Au1 P1 Pt4 (C2/c, #15) by r2SCAN -> electric field gradient V_zz at Au -5.97 ×10²¹ V/m², η_Q(Au) 0.92, size of the Au NMR quadrupolar coupling C_Q 79.0 MHz, highest ν_NQR(Au) 44.7 MHz
Ba6Pt2Zn (P-31m) by r2SCAN -> electric field gradient V_zz at Pt -1.23 ×10²¹ V/m², η_Q(Pt) 0.00
gamma-germanium nitride, Nd substituting for Ge, 8a position with (x, y, z) = (0.12, 0.12, 0.12) by r2SCAN with HSE06 band edges (remark: 4f levels left out) -> trap level E_t − E_v (-/3+) 0.71 eV, trap depth E_c − E_t (-/3+) 2.73 eV
RhPt3Zn (Cmcm) by r2SCAN -> electric field gradient V_zz at Rh -1.12 ×10²¹ V/m², η_Q(Rh) 0.59
LiBaSb (P63/mmc) by HSE06 with spin–orbit coupling -> intrinsic Seebeck coefficient at 600 K -1 uV/K
Ge4 Ir3 Pt1 Sr2 (P-4m2, #115) by r2SCAN -> electric field gradient V_zz at Pt 6.64 ×10²¹ V/m², η_Q(Pt) 0.00
Ag2 As1 Mn1 Se4 (I-4, #82) by r2SCAN with spin–orbit coupling -> Mn orbital magnetic moment (spin quantization axis along c) 0.020 Bohr magnetons, Se orbital magnetic moment (spin quantization axis along c) 0.010 Bohr magnetons, Mn orbital moment for magnetization along the a axis 0.016 Bohr magnetons, Se orbital moment for magnetization along the a axis 0.010 Bohr magnetons
O3 Ti1 V1 (R-3, #148) by r2SCAN with spin–orbit coupling -> anisotropy constant K 0.027 MJ/m³, magnetocrystalline anisotropy energy 0.0089 meV per magnetic atom
Co3 Hf2 Sn2 (R3m, #160) by r2SCAN with spin–orbit coupling -> anisotropy constant K 0.17 MJ/m³, magnetocrystalline anisotropy energy 0.041 meV per magnetic atom
PdPt3Ag2 (P-3m1) by r2SCAN with spin–orbit coupling -> anisotropy constant K -0.72 MJ/m³, magnetocrystalline anisotropy energy -0.42 meV per magnetic atom
Fr1 S5 Si1 Ta1 (P-1, #2) by r2SCAN+rVV10 shifted to the HSE06 gap -> direct-transition absorption coefficient α(589 nm) 12 per μm
Ag4CdGe2S7 (Cc) by HSE06 with spin–orbit coupling -> n_i at 900 K 7e+14 cm^-3
Ag3 La4 Ru1 (P4/mmm, #123), Mössbauer hyperfine parameters of 99Ru by r2SCAN -> Ru Mössbauer quadrupole coupling constant e²qQ 0.11 mm/s, electric field gradient V_zz at Ru 1.48 ×10²¹ V/m², η_Q(Ru) 0.00
CrFeIr2 (P4/mmm), 193Ir Mössbauer spectrum by r2SCAN -> iridium quadrupole splitting Δ 1.54 mm/s, electric field gradient V_zz at Ir 9.98 ×10²¹ V/m², η_Q(Ir) 0.00
C1 Co2 In1 Ru1 (P4/mmm, #123) by r2SCAN with spin–orbit coupling -> Co orbital magnetic moment (spin quantization axis along c) 0.020 Bohr magnetons
Ba3Ag2S4 (C2/m) by r2SCAN+rVV10 and r2SCAN -> polaron effective mass m_p* (holes) 2.5 mₑ
Ga1 Ge1 Mn1 (P4/nmm, #129), v_Ge^{×}, Ge-rich conditions by r2SCAN -> formation energy before relaxation 1.82 eV
Al2 Hf2 Ir2 Mg1 Mn1 (P-4m2, #115) by r2SCAN -> η_Q(Hf) 0.87
Bi2 O10 Te2 W1 (C2/c, #15), Sn_Bi by r2SCAN+rVV10 with HSE06 band edges -> photoluminescence linewidth at 300 K for recombination of a valence-band hole with the defect in charge state -1 0.57 eV
Cr2 Mo2 V3 (C2/m, #12) by r2SCAN with spin–orbit coupling -> m_L(Mo) with the spin axis along [0.48 0 1] -0.002 Bohr magnetons, m_L(Cr) with the spin axis along [0.48 0 1] -0.013 Bohr magnetons, m_L(Cr) with the spin axis along [−0.04 0 1] -0.013 Bohr magnetons
Ca4Ag (I-42d) by r2SCAN -> ρλ along the worst axis 30.1 ×10⁻¹⁶ Ω m², degree of spin polarization of the current 22 %
Al1 Cu1 Sr2 (Amm2, #38) by r2SCAN -> total magnetic moment per atom 0.00 Bohr magnetons per atom
Au1 Ge2 Pt1 Sc2 (P3m1, #156) by r2SCAN -> electric field gradient V_zz at Pt 6.92 ×10²¹ V/m², η_Q(Pt) 0.00, electric field gradient V_zz at Au 9.17 ×10²¹ V/m², η_Q(Au) 0.00, size of the Au NMR quadrupolar coupling C_Q 121 MHz, highest ν_NQR(Au) 60.7 MHz
P4/nmm SrTiN2(001) on Fd-3m La2Sn2O7(100) by r2SCAN+rVV10 -> work per unit area to separate the interface into two free surfaces 1.10 J m⁻²